Relaxed structures from a DFT study of Co on Ga's site in GaAl3P4 (P-43m)

They can include metastable forms and reference structures, such as a clean host or a free molecule. Learned potentials proposed many of the starting structures, and made any amorphous part.

A periodic cell (Al36CoGa11P48, charge -2, atomic moments summing to 1.8 μB), relaxed in r2SCAN:
96
Lattice="5.4726 10.9453 5.4726 5.4726 5.4726 -10.9453 -5.4726 10.9453 -5.4726" pbc="T T T"
P 1.366 15.047 -12.328
Al 2.726 13.683 -10.957
Ga -0.005 16.409 -10.961
Al 2.74 19.154 -10.954
P 4.109 9.558 -9.578
P 1.369 12.313 -9.574
P 6.845 12.307 -9.571
P -1.373 15.04 -9.576
P 4.104 15.045 -9.58
P 1.372 17.782 -9.582
P 4.1 20.524 -9.576
Al 5.519 8.161 -8.248
Al 2.743 10.927 -8.22
Al -0.014 13.663 -8.2
Al 5.487 13.688 -8.202
Al 2.736 16.411 -8.21
Al 0.003 19.145 -8.207
Al 5.479 19.153 -8.213
Al 2.734 21.89 -8.2
Al 5.431 24.66 -8.247
P 4.103 6.835 -6.863
P 4.103 12.313 -6.85
P 1.37 9.566 -6.847
P 6.837 9.573 -6.847
P -1.391 12.308 -6.84
P 1.367 15.04 -6.842
P 6.857 15.046 -6.837
P 4.107 17.782 -6.847
P 1.368 20.511 -6.835
P 6.837 20.521 -6.837
P 4.101 23.263 -6.842
Al 2.744 8.191 -5.486
Ga -0.014 10.936 -5.478
Ga 5.48 10.943 -5.472
Al 2.738 13.672 -5.469
Ga 0 16.415 -5.465
Ga 5.49 16.414 -5.47
Al 2.743 19.143 -5.463
Al 8.231 19.127 -5.506
Ga 5.462 21.887 -5.478
Al -2.777 13.634 -5.425
Al 8.257 13.721 -5.422
P -4.159 12.247 -4.158
P 9.65 15.102 -4.159
P 1.372 6.838 -4.103
P -1.382 9.577 -4.106
P 4.104 9.567 -4.106
P 1.363 12.309 -4.101
P 6.847 12.313 -4.107
P -1.374 15.046 -4.108
P 4.11 15.038 -4.104
P 1.365 17.786 -4.099
P 6.863 17.778 -4.104
P 4.106 20.517 -4.101
Al -2.781 10.979 -2.781
Al 8.251 16.358 -2.777
Al 5.478 19.134 -2.75
Al 2.726 5.454 -2.729
Al -0.011 8.211 -2.748
Al 2.736 10.938 -2.736
Al -0.009 13.682 -2.732
Al 5.483 13.671 -2.729
Al -2.721 16.419 -2.721
Al 2.744 16.417 -2.739
Al 0.05 19.193 -2.689
Al 2.697 21.831 -2.694
P 1.367 4.086 -1.365
P -1.375 6.839 -1.376
P 4.095 6.841 -1.369
P 1.366 9.572 -1.368
P -1.38 12.306 -1.381
P 4.099 12.309 -1.366
P 6.845 15.044 -1.366
P 1.37 15.051 -1.371
P -1.367 17.804 -1.367
P 4.103 17.79 -1.372
P 1.316 20.573 -1.296
Ga -0.003 5.459 -0.002
Al 2.742 8.214 0.016
Ga 5.474 10.941 0.019
Ga -0.006 10.959 -0.006
Al 2.732 13.68 0.008
Al 8.195 13.662 0.006
Ga 0.002 16.433 0.002
Ga 5.467 16.414 -0.011
Al 2.7 19.187 -0.041
P 4.108 9.573 1.384
P 1.368 12.303 1.369
P 6.843 12.305 1.39
P 4.108 15.048 1.364
P 1.371 17.799 1.37
Al 2.725 16.412 2.725
Al 2.761 10.971 2.762
Al 5.439 13.654 2.758
P 4.101 12.309 4.101
Co 5.422 10.996 5.42

A periodic cell (Al36CoGa11P48, charge -1, atomic moments summing to 2.5 μB), relaxed in r2SCAN:
96
Lattice="5.4726 10.9453 5.4726 5.4726 5.4726 -10.9453 -5.4726 10.9453 -5.4726" pbc="T T T"
P 1.367 15.051 -12.323
Al 2.729 13.686 -10.952
Ga -0.001 16.419 -10.954
Al 2.738 19.157 -10.95
P 4.104 9.573 -9.579
P 1.371 12.315 -9.576
P -1.369 15.049 -9.578
P 4.106 15.045 -9.579
P 1.371 17.789 -9.576
P 4.106 20.522 -9.577
Al 5.494 8.186 -8.234
Al 2.739 10.937 -8.215
Al -0.005 13.675 -8.207
Al 5.482 13.687 -8.202
Al 2.739 16.414 -8.212
Al 5.48 19.156 -8.207
Al 2.739 21.891 -8.207
Al 5.448 24.647 -8.23
P 4.1 6.844 -6.852
P 1.368 9.576 -6.842
P 6.838 9.575 -6.846
P -1.378 12.317 -6.846
P 4.1 12.316 -6.846
P 6.851 15.05 -6.839
P 1.367 15.05 -6.844
P 4.101 17.789 -6.845
P 1.37 20.522 -6.841
P 6.846 20.521 -6.838
P 4.103 23.262 -6.843
Al 2.738 8.203 -5.478
Ga -0.008 10.946 -5.474
Ga 5.477 10.947 -5.473
Al -2.761 13.658 -5.451
Al 2.736 13.683 -5.472
Ga 0 16.419 -5.468
Ga 5.481 16.419 -5.473
Al 8.232 19.13 -5.494
Al 2.74 19.155 -5.467
Ga 5.471 21.889 -5.475
Al 8.232 13.702 -5.447
P 1.369 6.842 -4.103
P -1.377 9.579 -4.107
P 4.102 9.577 -4.106
P -4.138 12.282 -4.138
P 1.371 12.316 -4.101
P 6.843 12.316 -4.102
P -1.373 15.048 -4.108
P 4.104 15.049 -4.104
P 9.608 15.081 -4.135
P 1.371 17.788 -4.102
P 6.85 17.787 -4.103
P 4.106 20.524 -4.101
Al -2.76 10.968 -2.761
Al 8.23 16.392 -2.758
Al 2.73 5.465 -2.734
Al -0.007 8.213 -2.743
Al 5.473 8.21 -2.736
Al 2.735 10.941 -2.733
Al -0.005 13.684 -2.735
Al 5.478 13.683 -2.732
Al -2.73 16.417 -2.73
Al 2.739 16.418 -2.733
Al 5.475 19.148 -2.742
Al 0.026 19.175 -2.714
Al 2.714 21.865 -2.716
P 1.367 4.099 -1.369
P -1.374 6.845 -1.374
P 4.1 6.844 -1.373
P 1.366 9.573 -1.367
P -1.373 12.314 -1.373
P 4.101 12.316 -1.371
P 1.368 15.049 -1.367
P 6.844 15.051 -1.367
P -1.371 17.798 -1.373
P 4.103 17.791 -1.37
P 1.338 20.554 -1.337
Ga -0.001 5.47 0
Al 2.743 8.214 0.009
Ga 5.472 10.945 0.009
Ga 0.001 10.952 0.001
Al 2.738 13.683 0.007
Al 8.204 13.675 0.002
Ga 0 16.43 0
Ga 5.47 16.416 -0.002
Al 2.715 19.174 -0.024
Co 0.001 21.885 0.001
P 1.372 6.844 1.372
P 4.106 9.577 1.378
P 1.373 12.314 1.373
P 6.843 12.315 1.376
P 4.108 15.048 1.373
P 1.37 17.796 1.371
Al 2.731 16.416 2.73
Al 2.761 10.968 2.762
Al 5.451 13.658 2.76
P 4.139 12.281 4.139

A periodic cell (Al36CoGa11P48, charge +1, atomic moments summing to 1.1 μB), relaxed in r2SCAN:
96
Lattice="5.4726 10.9453 5.4726 5.4726 5.4726 -10.9453 -5.4726 10.9453 -5.4726" pbc="T T T"
Al 0.027 13.712 -13.699
P 1.378 15.048 -12.302
P 4.097 23.261 -12.318
Al 2.73 19.15 -10.951
Ga -0.002 10.967 -10.947
Al 2.744 13.68 -10.936
Ga 0.004 16.416 -10.941
P 4.106 9.566 -9.587
P 1.372 12.315 -9.57
P -1.365 15.049 -9.571
P 4.105 15.057 -9.574
P 1.366 17.79 -9.574
P 6.837 17.8 -9.577
P 4.101 20.523 -9.585
Al 2.744 5.505 -8.226
Al -0.009 8.226 -8.202
Al 5.457 8.171 -8.241
Al 2.738 10.937 -8.211
Al -2.746 10.981 -8.193
Al 0.011 13.693 -8.202
Al 5.467 13.684 -8.213
Al 2.734 16.424 -8.206
Al 8.197 16.433 -8.211
Al 5.465 19.16 -8.207
Al 2.741 21.9 -8.223
P 6.837 9.553 -6.871
P 4.101 23.283 -6.862
P 4.106 6.839 -6.838
P 1.376 9.574 -6.84
P -1.353 12.315 -6.837
P 4.099 12.318 -6.848
P 1.37 15.064 -6.828
P 6.829 15.066 -6.849
P 9.619 17.697 -6.782
P 4.088 17.803 -6.836
P 1.368 20.539 -6.847
P 6.845 20.514 -6.834
Al 2.744 2.754 -5.479
Ga 0.004 5.49 -5.467
Al 2.746 8.216 -5.468
Ga 0.014 10.944 -5.465
Ga 5.478 10.949 -5.494
Al -2.753 13.65 -5.485
Al 2.735 13.687 -5.467
Al 8.224 13.719 -5.503
Ga -0.014 16.425 -5.46
Ga 5.457 16.427 -5.475
Al 8.211 19.137 -5.474
Al 2.718 19.168 -5.466
Al -2.739 8.233 -5.444
P -4.145 12.187 -4.158
P 9.66 15.135 -4.174
P 1.385 6.84 -4.097
P -1.343 9.572 -4.092
P 4.117 9.589 -4.106
P 1.378 12.316 -4.098
P 6.86 12.338 -4.12
P -1.388 15.03 -4.103
P 4.095 15.064 -4.101
P 1.355 17.815 -4.072
P 6.826 17.795 -4.104
P 4.083 20.534 -4.094
Al 5.473 13.692 -2.75
Al 0.003 2.715 -2.719
Al -2.73 5.47 -2.729
Al 2.743 5.466 -2.728
Al 0.018 8.204 -2.724
Al 5.476 8.215 -2.736
Al -2.72 10.926 -2.728
Al 2.745 10.947 -2.732
Al 0.001 13.678 -2.735
Al 2.725 16.427 -2.723
Al -0.027 19.196 -2.704
P 1.364 4.095 -1.361
P -1.365 6.843 -1.365
P 4.103 6.848 -1.366
P 1.379 9.58 -1.362
P -1.371 12.317 -1.371
P 4.111 12.327 -1.375
P 1.365 15.049 -1.364
P 6.847 15.058 -1.386
P 4.091 17.807 -1.365
P 1.313 20.609 -1.266
Co -0.007 0.024 -0.006
Ga 0.002 5.474 0.003
Al 2.739 8.212 0.007
Ga 0.001 10.947 0.001
Ga 5.472 10.953 -0.004
Al 2.741 13.684 0.002
Ga 0 16.423 0.001
P 1.369 6.846 1.371
P 4.099 9.596 1.372
P 6.842 12.324 1.364
P 4.114 15.036 1.383
P 1.376 17.785 1.375
Al 2.728 5.466 2.728

A periodic cell (Al18CoGa5P24, charge +2), relaxed in HSE06:
48
Lattice="-5.4726 -5.4726 5.4726 -5.4726 5.4726 5.4726 -5.4726 0 -10.9453" pbc="T T T"
Al -8.197 0.069 -8.209
P -6.857 1.4 -6.814
Al -8.206 -2.734 -5.536
Ga -5.483 -0.002 -5.439
Al -8.221 2.764 -5.411
P -9.683 -4.209 -4.218
P -6.872 -1.403 -4.107
P -9.569 1.357 -4.104
Al -10.875 2.765 -2.757
Al -11.001 -2.739 -2.746
Al -2.735 -0.053 -2.729
Al -8.201 -0.014 -2.732
Al -5.465 2.72 -2.727
P -9.565 -1.414 -1.403
P -4.134 -1.363 -1.367
P -12.294 1.403 -1.407
P -6.843 1.36 -1.365
P -9.58 4.124 -1.353
P -15.149 -1.244 -1.26
Al -8.205 -2.758 -0.002
Ga -10.918 -0.003 -0.039
Ga -5.492 0.001 0.027
Co -0.005 0.005 0.007
Al -8.207 2.729 -0.005
P -1.28 -1.258 1.267
P -6.836 4.125 1.345
P -9.551 -4.11 1.394
P -12.277 -1.362 1.358
P -6.843 -1.409 1.394
P -9.569 1.361 1.357
P -4.122 1.404 1.406
Al -5.416 -2.739 2.735
Al -13.677 -0.056 2.72
Al -8.213 -0.015 2.723
Al -10.95 2.719 2.719
Al -5.54 2.768 2.752
P -9.541 -1.404 4.099
P -4.082 -1.351 4.078
P -12.337 1.362 4.069
P -6.846 1.357 4.096
P -6.731 -4.21 4.213
Ga -10.931 -0.005 5.428
Al -8.195 2.76 5.405
Al -8.206 -2.738 5.529
Ga -5.471 0.009 5.469
P -9.561 1.395 6.81
P -6.864 -1.346 6.861
Al -8.218 0.07 8.204

A periodic cell (Al18CoGa5P24, charge +2), relaxed in HSE06:
48
Lattice="-5.4726 -5.4726 5.4726 -5.4726 5.4726 5.4726 -5.4726 0 -10.9453" pbc="T T T"
P -6.848 1.385 -6.828
Al -8.191 -2.722 -5.52
Ga -5.474 -0.004 -5.456
Al -8.2 2.747 -5.421
P -9.594 -4.152 -4.146
P -6.857 -1.381 -4.108
P -9.569 1.363 -4.104
Al -2.757 -0.041 -2.752
Al -10.984 -2.733 -2.74
Al -8.2 -0.008 -2.734
Al -5.459 2.722 -2.731
Al -10.887 2.758 -2.746
P -6.853 -4.103 -1.382
P -9.564 -1.395 -1.394
P -4.13 -1.365 -1.375
P -12.293 1.393 -1.39
P -6.838 1.368 -1.371
P -9.57 4.116 -1.356
P -15.061 -1.318 -1.337
Al -8.204 -2.744 -0.003
Ga -10.92 -0.005 -0.021
Ga -5.491 -0.003 0.01
Co -0.003 0.001 0.002
Al -8.208 2.722 -0.006
P -1.365 -1.326 1.339
P -6.846 4.118 1.347
P -9.563 -4.101 1.37
P -12.281 -1.364 1.366
P -6.843 -1.391 1.387
P -9.573 1.369 1.366
P -4.124 1.393 1.391
Al -5.432 -2.734 2.73
Al -13.657 -0.044 2.743
Al -8.214 -0.01 2.725
Al -2.749 0.053 2.748
Al -10.956 2.723 2.722
Al -5.534 2.758 2.74
P -6.822 -4.151 4.141
P -9.558 -1.384 4.098
P -4.096 -1.361 4.092
P -6.848 1.361 4.101
Ga -10.938 -0.006 5.445
Al -8.214 2.746 5.417
Al -8.223 -2.725 5.516
Ga -5.47 0.01 5.47
P -6.85 -1.357 6.847
P -9.568 1.38 6.825
Al -8.191 0.056 8.192

A periodic cell (Al18CoGa5P24, net moment 2 μB), relaxed in HSE06:
48
Lattice="-5.4726 -5.4726 5.4726 -5.4726 5.4726 5.4726 -5.4726 0 -10.9453" pbc="T T T"
P -6.861 1.381 -6.835
Al -8.222 -2.778 -5.478
Ga -5.492 -0.005 -5.481
Al -8.218 2.783 -5.482
P -9.578 -4.177 -4.096
P -12.292 -1.393 -4.121
P -6.862 -1.385 -4.113
P -9.582 1.398 -4.119
P -4.12 1.369 -4.116
Al -13.646 -0.004 -2.771
Al -8.22 0.008 -2.757
Al -2.759 -0.004 -2.764
Al -10.94 2.782 -2.756
Al -10.937 -2.772 -2.748
P -9.572 -1.376 -1.387
P -4.115 -1.367 -1.384
P -15.037 -1.29 -1.378
P -12.3 1.377 -1.395
P -6.851 1.363 -1.374
P -9.57 4.11 -1.367
Al -8.212 -2.739 -0.003
Co -16.41 0.003 -0.006
Ga -10.93 0.006 -0.008
Ga -5.48 -0.004 0.002
Al -8.205 2.74 -0.003
P -12.302 -1.361 1.371
P -6.844 -1.383 1.382
P -1.382 -1.281 1.371
P -9.557 1.366 1.373
P -4.12 1.376 1.381
P -6.838 4.112 1.361
Al -5.477 -2.777 2.749
Al -10.943 -2.736 2.737
Al -10.948 2.732 2.726
Al -5.462 2.783 2.747
Al -13.655 0.001 2.756
Al -8.195 0.003 2.752
Al -2.772 0.011 2.765
P -6.853 -4.181 4.105
P -9.557 -1.384 4.109
P -4.119 -1.394 4.115
P -12.299 1.373 4.112
P -6.83 1.399 4.106
Al -8.196 -2.773 5.473
Ga -10.923 0.002 5.471
Ga -5.473 0.007 5.468
Al -8.196 2.782 5.464
P -9.55 1.382 6.835

A periodic cell (Al18CoGa5P24, charge -1, net moment 3 μB), relaxed in HSE06:
48
Lattice="-5.4726 -5.4726 5.4726 -5.4726 5.4726 5.4726 -5.4726 0 -10.9453" pbc="T T T"
P -6.843 1.368 -6.855
Al -8.225 -2.747 -5.46
Ga -5.47 0.003 -5.491
Al -8.22 2.747 -5.504
P -9.59 -4.113 -4.121
P -6.838 -1.365 -4.112
P -9.572 1.377 -4.105
Al -10.928 -2.748 -2.757
Al -10.97 2.746 -2.752
Al -5.475 -2.728 -2.734
Al -13.692 -0.024 -2.723
Al -8.21 0.002 -2.744
Al -2.717 0.028 -2.726
P -6.842 -4.102 -1.367
P -9.579 -1.363 -1.371
P -4.088 -1.373 -1.379
P -12.319 1.37 -1.37
P -6.84 1.374 -1.377
P -9.57 4.098 -1.381
Al -8.206 -2.726 -0.003
Ga -10.956 0.001 0.001
Ga -5.459 0.001 -0.01
Al -8.208 2.742 -0.002
P -9.573 -4.101 1.36
P -12.325 -1.373 1.372
P -6.835 -1.361 1.365
P -9.576 1.374 1.371
P -4.097 1.369 1.363
P -6.845 4.099 1.375
Al -10.94 -2.729 2.728
Al -5.487 -2.749 2.749
Al -13.698 0.027 2.719
Al -8.205 0.003 2.738
Al -2.723 -0.023 2.717
Al -5.445 2.746 2.746
P -6.826 -4.113 4.115
P -9.577 -1.365 4.105
P -4.102 -1.369 4.098
P -6.842 1.377 4.099
P -4.119 4.116 4.117
Co -5.472 -5.469 5.47
Al -8.191 -2.748 5.454
Ga -10.945 0.003 5.483
Ga -5.47 0 5.469
Al -8.194 2.746 5.497
P -6.84 -1.368 6.839
P -9.572 1.368 6.85
P -6.825 4.115 6.824

A periodic cell (Al18CoGa5P24, charge -2, net moment 2 μB), relaxed in HSE06:
48
Lattice="-5.4726 -5.4726 5.4726 -5.4726 5.4726 5.4726 -5.4726 0 -10.9453" pbc="T T T"
P -6.84 -1.352 -9.575
P -6.837 1.367 -6.856
Ga -5.47 0.005 -5.493
Al -8.222 2.756 -5.524
Al -8.252 -2.768 -5.437
P -9.629 -4.141 -4.155
P -6.843 -1.361 -4.113
P -9.576 1.39 -4.108
Al -10.911 -2.768 -2.782
Al -10.992 2.755 -2.751
Al -5.474 -2.718 -2.732
Al -8.217 0.012 -2.747
Al -2.695 0.062 -2.702
P -6.843 -4.097 -1.368
P -9.583 -1.361 -1.374
P -4.083 -1.367 -1.379
P -12.327 1.368 -1.363
P -6.84 1.379 -1.375
P -9.567 4.105 -1.388
Al -8.207 -2.717 -0.002
Ga -10.962 0.003 -0.002
Ga -5.452 0.003 -0.007
Al -8.208 2.754 -0.002
P -9.573 -4.097 1.363
P -12.331 -1.365 1.373
P -6.831 -1.359 1.368
P -9.577 1.378 1.37
P -4.09 1.367 1.358
P -6.848 4.107 1.382
Al -10.942 -2.718 2.727
Al -8.199 0.012 2.742
Al -2.721 -0.036 2.718
Al -13.721 0.062 2.696
Al -5.425 2.754 2.744
Al -5.505 -2.767 2.774
P -6.787 -4.14 4.15
P -9.572 -1.362 4.107
P -4.106 -1.369 4.105
P -6.84 1.39 4.103
Al -8.164 -2.768 5.431
Ga -10.944 0.005 5.485
Ga -5.471 -0.007 5.469
Al -8.191 2.758 5.52
Co -5.467 5.379 5.464
P -6.836 -1.368 6.833
P -9.578 1.368 6.85
Al -8.221 -0.034 8.22
P -9.569 -1.358 9.565

A periodic cell (Al18CoGa5P24, charge -4), relaxed in HSE06:
48
Lattice="-5.4726 -5.4726 5.4726 -5.4726 5.4726 5.4726 -5.4726 0 -10.9453" pbc="T T T"
Al -8.126 -0.081 -8.278
P -6.846 1.376 -6.864
P -9.55 -1.372 -6.848
Al -8.27 2.799 -5.566
Ga -10.933 -0.019 -5.47
Ga -5.47 0.023 -5.499
Al -8.292 -2.803 -5.407
P -9.699 -4.208 -4.2
P -12.17 4.224 -4.205
P -12.316 -1.365 -4.091
P -6.842 -1.356 -4.111
P -9.573 1.408 -4.101
Al -10.895 -2.791 -2.806
Al -11.036 2.786 -2.78
Al -5.467 -2.698 -2.716
Al -13.743 -0.078 -2.66
Al -8.222 0.02 -2.748
Al -2.638 0.085 -2.659
P -6.84 -4.089 -1.36
P -9.584 -1.356 -1.362
P -4.052 -1.362 -1.366
P -12.342 1.366 -1.356
P -6.834 1.39 -1.372
P -9.571 4.105 -1.392
Al -8.199 -2.701 0.012
Co -16.407 0.001 0
Ga -10.973 0.009 0.007
Ga -5.425 0.012 0.003
Al -8.201 2.774 0.004
P -9.564 -4.092 1.378
P -12.347 -1.362 1.374
P -6.808 -1.352 1.378
P -9.566 1.389 1.384
P -4.057 1.368 1.368
P -6.829 4.101 1.402
Al -10.935 -2.696 2.727
Al -13.756 0.086 2.669
Al -5.499 -2.795 2.813
Al -8.178 0.02 2.76
Al -5.367 2.783 2.794
P -9.56 -1.356 4.123
P -6.829 1.406 4.117
P -6.7 -4.203 4.211
P -4.219 4.217 4.211
Al -8.106 -2.799 5.417
Ga -10.934 0.021 5.509
Al -8.127 2.806 5.578
P -9.55 1.376 6.867

A periodic cell (Al18CoGa5P24, charge -4, net moment 2 μB), relaxed in HSE06:
48
Lattice="-5.4726 -5.4726 5.4726 -5.4726 5.4726 5.4726 -5.4726 0 -10.9453" pbc="T T T"
P -6.847 -1.359 -9.569
P -6.85 1.372 -6.869
Ga -5.48 0.025 -5.504
Al -8.211 2.772 -5.513
Al -8.237 -2.759 -5.417
P -9.631 -4.146 -4.16
P -6.837 -1.353 -4.105
P -9.59 1.4 -4.124
Al -10.888 -2.759 -2.765
Al -8.228 0.037 -2.765
Al -13.689 -0.061 -2.722
Al -2.692 0.078 -2.705
Al -5.472 2.722 -2.743
Al -10.98 2.769 -2.739
P -6.836 -4.101 -1.362
P -9.565 -1.353 -1.373
P -4.083 -1.363 -1.392
P -12.329 1.371 -1.369
P -6.844 1.372 -1.372
P -9.56 4.11 -1.384
Al -8.208 -2.752 -0.001
Ga -10.966 0.015 -0.006
Ga -5.448 0.017 -0.004
Al -8.209 2.724 -0.001
P -9.584 -4.102 1.36
P -12.329 -1.364 1.384
P -6.846 -1.351 1.363
P -9.577 1.371 1.371
P -4.084 1.371 1.362
P -6.852 4.109 1.376
Al -2.729 -0.063 2.719
Al -13.721 0.077 2.697
Al -10.946 2.723 2.738
Al -5.434 2.769 2.733
Al -5.526 -2.758 2.756
Al -8.185 0.037 2.756
P -6.782 -4.144 4.15
P -9.574 -1.354 4.095
P -4.108 -1.385 4.105
P -6.824 1.4 4.116
Al -8.176 -2.759 5.41
Ga -10.933 0.023 5.494
Ga -5.472 -0.049 5.47
Al -8.204 2.772 5.508
Co -5.472 5.361 5.469
P -6.84 -1.384 6.84
P -9.565 1.371 6.861
P -9.572 -1.36 9.568

A periodic cell (Al18CoGa5P24, net moment 4 μB), relaxed in HSE06:
48
Lattice="-5.4726 -5.4726 5.4726 -5.4726 5.4726 5.4726 -5.4726 0 -10.9453" pbc="T T T"
P -9.567 -1.36 -6.848
P -6.837 1.361 -6.848
P -9.583 4.115 -6.808
Al -8.197 -2.725 -5.484
Ga -5.459 0.001 -5.476
Al -8.201 2.734 -5.48
P -9.577 -4.104 -4.145
P -6.839 -1.36 -4.109
P -9.566 1.371 -4.107
Al -10.955 -2.746 -2.756
Al -10.936 2.751 -2.757
Al -5.479 -2.735 -2.743
Al -13.689 0.001 -2.726
Al -8.206 0.002 -2.736
Al -2.729 0 -2.719
P -6.853 -4.103 -1.379
P -9.578 -1.379 -1.385
P -4.108 -1.375 -1.372
P -12.309 1.38 -1.385
P -6.835 1.371 -1.37
P -9.565 4.106 -1.378
Al -8.208 -2.733 -0.004
Ga -10.945 -0.001 -0.014
Ga -5.469 -0.001 0.006
Al -8.207 2.735 -0.002
P -9.561 -4.103 1.372
P -12.307 -1.374 1.365
P -6.837 -1.38 1.378
P -9.579 1.371 1.364
P -4.107 1.38 1.378
P -6.848 4.108 1.372
Al -10.937 -2.735 2.735
Al -13.685 0 2.713
Al -8.207 0.002 2.728
Al -2.727 0.001 2.719
Al -5.461 -2.746 2.751
Al -5.479 2.751 2.75
P -6.839 -4.105 4.14
P -9.573 -1.362 4.1
P -6.848 1.371 4.101
Co -5.472 -5.469 5.473
Al -8.217 -2.725 5.478
Ga -10.954 -0.001 5.466
Ga -5.471 0.005 5.469
Al -8.215 2.732 5.473
P -6.848 -1.359 6.843
P -9.579 1.36 6.843
P -6.837 4.112 6.803

A periodic cell (Al18CoGa5P24, charge +1, net moment 3 μB), relaxed in HSE06:
48
Lattice="-5.4726 -5.4726 5.4726 -5.4726 5.4726 5.4726 -5.4726 0 -10.9453" pbc="T T T"
P -6.869 1.386 -6.826
Al -8.222 -2.771 -5.499
Ga -5.5 -0.009 -5.466
Al -8.211 2.781 -5.45
P -9.582 -4.203 -4.089
P -12.292 -1.387 -4.125
P -6.871 -1.404 -4.11
P -9.576 1.392 -4.113
P -4.121 1.37 -4.116
Al -13.625 0.028 -2.786
Al -8.215 -0.002 -2.752
Al -2.773 -0.025 -2.785
Al -10.911 2.783 -2.755
Al -10.966 -2.766 -2.742
Al -5.471 2.729 -2.732
P -6.828 -4.098 -1.363
P -9.571 -1.392 -1.396
P -4.119 -1.363 -1.384
P -15.022 -1.265 -1.375
P -12.294 1.392 -1.396
P -6.852 1.36 -1.372
P -9.578 4.11 -1.354
Al -8.211 -2.745 -0.002
Ga -10.923 -0.001 -0.013
Ga -5.489 -0.006 0.006
Al -8.203 2.735 -0.001
P -12.297 -1.359 1.374
P -6.846 -1.394 1.389
P -1.388 -1.253 1.374
P -9.558 1.361 1.368
P -4.127 1.391 1.382
P -6.829 4.117 1.351
Al -5.455 -2.769 2.741
Al -8.2 -0.003 2.747
Al -10.945 2.725 2.725
Al -5.489 2.786 2.745
Al -13.641 -0.026 2.778
Al -2.79 0.044 2.778
P -6.856 -4.199 4.1
P -9.55 -1.397 4.105
P -4.122 -1.389 4.114
P -6.832 1.395 4.102
Al -8.197 2.782 5.435
Al -8.2 -2.763 5.488
Ga -10.914 0.001 5.456
Ga -5.472 0.018 5.468
P -9.543 1.391 6.83
Co -10.939 0 10.934

A periodic cell (Al18CoGa5P24, charge +1, net moment 5 μB), relaxed in HSE06:
48
Lattice="-5.4726 -5.4726 5.4726 -5.4726 5.4726 5.4726 -5.4726 0 -10.9453" pbc="T T T"
P -9.57 -1.362 -6.844
P -6.842 1.373 -6.838
Al -8.197 -2.727 -5.502
Ga -5.468 -0.005 -5.468
Al -8.205 2.74 -5.453
P -9.588 -4.111 -4.117
P -6.85 -1.374 -4.107
P -9.568 1.37 -4.105
Al -10.972 -2.725 -2.732
Al -8.206 -0.005 -2.736
Al -2.747 -0.021 -2.743
Al -10.915 2.737 -2.738
Al -5.467 2.731 -2.733
P -6.844 -4.1 -1.378
P -9.572 -1.38 -1.378
P -4.111 -1.374 -1.374
P -12.309 1.374 -1.379
P -6.844 1.369 -1.373
P -9.571 4.108 -1.374
Al -8.207 -2.742 -0.004
Ga -10.933 -0.001 -0.004
Ga -5.479 0 -0.003
Al -8.207 2.735 -0.004
P -9.57 -4.101 1.371
P -12.304 -1.372 1.367
P -6.84 -1.38 1.37
P -1.359 -1.352 1.357
P -9.568 1.37 1.368
P -4.106 1.377 1.374
P -6.844 4.109 1.366
Al -5.442 -2.724 2.725
Al -13.667 -0.021 2.736
Al -8.207 -0.006 2.728
Al -2.742 0.028 2.743
Al -10.949 2.731 2.724
Al -5.5 2.74 2.731
P -6.826 -4.112 4.111
P -9.564 -1.376 4.098
P -6.848 1.371 4.098
Al -8.211 2.739 5.447
Co -5.474 -5.47 5.472
Al -8.216 -2.726 5.495
Ga -10.945 -0.007 5.457
Ga -5.472 0.014 5.469
P -6.845 -1.36 6.84
P -9.576 1.372 6.833
Al -8.201 0.029 8.195
P -9.591 -1.344 9.59

A periodic cell (Al18CoGa5P24, charge +1, net moment 1 μB), relaxed in HSE06:
48
Lattice="-5.4726 -5.4726 5.4726 -5.4726 5.4726 5.4726 -5.4726 0 -10.9453" pbc="T T T"
P -6.845 1.366 -6.832
Al -8.196 -2.742 -5.52
Ga -5.468 -0.012 -5.469
Al -8.195 2.76 -5.475
P -9.581 -4.142 -4.138
P -6.863 -1.38 -4.112
P -9.572 1.392 -4.124
P -4.097 1.368 -4.094
Al -10.982 -2.758 -2.756
Al -10.916 2.782 -2.769
Al -8.219 0.006 -2.75
Al -2.757 -0.038 -2.73
Al -5.465 2.731 -2.725
P -6.854 -4.098 -1.385
P -9.575 -1.394 -1.4
P -4.137 -1.381 -1.373
P -12.296 1.389 -1.412
P -6.841 1.355 -1.368
P -9.562 4.107 -1.366
P -15.016 -1.292 -1.348
Al -8.214 -2.744 -0.003
Ga -10.932 0.006 -0.025
Ga -5.477 -0.002 0.02
Al -8.198 2.729 0
P -1.393 -1.283 1.349
P -12.283 -1.373 1.359
P -6.843 -1.4 1.393
P -9.565 1.361 1.363
P -4.124 1.39 1.398
P -6.842 4.118 1.368
Al -13.66 -0.042 2.728
Al -8.195 0.006 2.743
Al -10.954 2.725 2.714
Al -5.441 -2.76 2.758
Al -2.763 0.026 2.755
Al -5.48 2.785 2.763
P -9.558 -1.371 4.104
P -4.108 -1.363 4.109
P -6.838 1.396 4.113
P -6.853 -4.143 4.156
Al -8.228 -2.734 5.505
Ga -10.946 -0.003 5.455
Ga -5.474 0.013 5.471
Al -8.216 2.762 5.457
Co -5.461 5.431 5.453
P -6.836 -1.366 6.828
P -9.57 1.37 6.835
Al -8.181 0.009 8.183
